First-principles data

crystal	space group	case	functional	density of states within about 0.4 eV of the Fermi energy [states/eV per atom]
SrAu₅	#191	neutral V_Au (8-fold site), supercell size: 54 atoms	PBE	0.347